Compound & Symmetry & System & Functional & Remark & Result & observed \\
\hline
gallium molybdenum oxide (GaMoO$_{4}$) & I4$_{1}$md, No. 109 & - & r²SCAN & - & lowest zone-center optical phonon frequency 137 1/cm & - \\
Sr2MgH6 & P-3m1 & - & r2SCAN+rVV10 & - & bulk modulus 48 GPa & - \\
huntite-type B$_{4}$Cr$_{3}$GdO$_{12}$ & - & - & r2SCAN+U & - & density 4.66 g/cc; energy relative to the most stable decomposition products 9 meV/atom & - \\
La-Y-Pt-Ag compound LaY$_{3}$Pt$_{3}$Ag & Pmm2, No. 25 & - & Meep, on r2SCAN & - & ER of the wire-grid polarizer (WGP) at 248 nm 25.5 dB; WGP transmittance at 248 nm 45 % & - \\
Fe$_{2}$GeO$_{5}$ & P-1, No. 2 & - & r2SCAN+U & - & mean free path at which the normalized cumulative κ$_{ph}$ reaches 0.5 at 300 K in r²SCAN+U BTE calculations 77.3 nm; 4-phonon to total scattering rate ratio τ$_{4ph}$⁻¹/τ$_{tot}$⁻¹ for heat-carrying modes (phonon BTE, r2SCAN+U, 300 K) 3.8 % & - \\
calcium scandium lead oxide (Ca$_{2}$Sc$_{2}$Pb$_{2}$O) & I4/mmm, No. 139 & - & Boltzmann equation in the hybrid HSE06 & - & wave-like tunneling fraction of κ$_{L}$ at 300 K from the Boltzmann transport equation with HSE06 4.13 %; mean relative phonon linewidth at 300 K (HSE06) 2.6 % & - \\
Li-Cu compound Li$_{2}$Cu$_{3}$ & I4/mmm, No. 139 & - & r²SCAN & - & V/N 12.3 Å3/atom & - \\
Al$_{4}$As$_{4}$SeZn & R3m, No. 160 & - & Boltzmann equation in the hybrid HSE06 & - & wave-like tunneling fraction of κ$_{L}$ at 300 K from the Boltzmann transport equation with HSE06 0.00 %; max/min LTC anisotropy at 300 K (DFT-HSE06 + BTE) 1.84; HSE06-BTE phonon thermal conductivity at 300 K, minimised over all directions 14.73 W/m-K; average phonon linewidth-to-frequency ratio at 300 K from the Boltzmann transport equation with HSE06 0.50 %; average lattice thermal conductivity at 300 K (HSE06) 23.0 W/m-K & - \\
MgSnAsP & I212121 & - & r2SCAN, averaged at 300 K, over all directions & - & average effective mass of holes 0.60 m_e & - \\
Pd-Au-Pb compound PdAuPb$_{4}$ & I422, No. 97 & - & r²SCAN & - & V/N 25.0 Å3/atom & - \\
Sc-Mg-Cu compound ScMg$_{2}$Cu & I4/mmm, No. 139 & - & r²SCAN & - & magnetization M 0.00 μ_B/atom & - \\
AgHg2GaS4 & Pmn21 & - & HSE06 & - & magnetization M 0.00 μ_B/atom & - \\
barium oxide (Ba$_{4}$O$_{3}$) & R-3m, No. 166 & - & phonons alone in r2SCAN, at 300 K & - & r2SCAN electron mean free path at 300 K, including any spin-orbit correction 4.3 nm; phonon-limited electrical resistivity at 300 K (r2SCAN, including any spin-orbit correction) 82.96 μΩ-cm & - \\
BHfN$_{3}$Zr$_{3}$ & Pm-3m, No. 221 & - & r²SCAN & - & magnetization M 0.00 μ_B/atom & - \\
Li-Sr compound Li$_{6}$Sr$_{5}$ & Cmmm, No. 65 & (081) facet & r²SCAN & - & specific surface energy 0.39 J m-2 & - \\
Cu2NiTeO6 & I212121 & - & Boltzmann equation in r2SCAN+U & without scattering by spins & κ$_{lat}$ anisotropy ratio (max/min) at 300 K from BTE calculations using r2SCAN with a Hubbard U correction 1.07; smallest principal value of the lattice thermal conductivity tensor at 300 K from the Boltzmann transport equation with r²SCAN+U 1.31 W/m-K; average lattice thermal conductivity at 300 K from the Boltzmann transport equation with r2SCAN+U 1.37 W/m-K; r2SCAN+U direction-averaged lattice thermal conductivity κ$_{L}$ for 20 nm grains at 300 K 1.07 W/m-K & - \\
Mn2Ge & P63/mmc & (0001) surface & r²SCAN & - & specific surface energy 1.25 J m-2 & - \\
Zr-Ti-Bi compound ZrTi$_{2}$Bi & P4$_{2}$/mmc, No. 131 & - & r²SCAN & - & V/N 20.4 Å3/atom & - \\
copper zinc indium sulfide (Cu$_{2}$ZnIn$_{2}$S$_{5}$) & Cm, No. 8 & (010) facet & r²SCAN & - & specific surface energy 0.55 J m-2 & - \\
ordered In$_{0.75}$Ga$_{0.25}$P & I-42m, No. 121 & - & r2SCAN+rVV10 & - & magnetization M 0.00 μ_B/atom & - \\
Cl$_{2}$NbS$_{2}$ & C2/m, No. 12 & - & AMSET (on r2SCAN's bands) & - & electron mobility (μ$_{e}$) in the PD 11.5 cm2/V·s; μ$_{h}$ (photodiode) 7.9 cm2/V·s & - \\
Ba4CaTi5O15 & P4/mmm & - & r²SCAN & - & formation energy per atom -3.39 eV atom⁻¹ & - \\
zinc chromium oxide (ZnCr$_{2}$O$_{4}$) & Fd-3m, No. 227 & - & r²SCAN & - & density 5.38 g/cc; energy relative to the most stable decomposition products -57 meV/atom; cohesive energy of the solid 5.09 eV atom⁻¹ & density = 5.41 g/cm³ (spinel, X-ray density) \\
LuPdP & Pnma & (210) surface & r2SCAN+rVV10 & - & specific surface energy 1.35 J m-2 & - \\